r²SCAN predicts that tetragonal CoPtSi4 (space group P4/mmm, tetragonal) (remark: doubtful: the cell and its end members may not have kept one structure) has an energy of mixing from CoSi2 and PtSi2 in the Fm-3m structure of -19.53 meV/atom. GGA-PBEsol gives cubic Co3PtSi8 (space group Pm-3m, cubic) (remark: doubtful) an energy of mixing from CoSi2 and PtSi2 in the Fm-3m structure of 6.122 meV/atom.